Ca2Hf3Ta2O13 in P1
functional: r2SCAN
formation energy: -3.45 eV per atom

Na1 O3 Sb1 in Fddd
functional: r2SCAN
formation energy: -1.73 eV per atom

Ca2Ni3Ge2Si2 in Cmcm
functional: r2SCAN
formation energy: -0.60 eV per atom

Pa3TiSb5 in P63/mcm
functional: r2SCAN+rVV10
volume: 24.9 Å³ per atom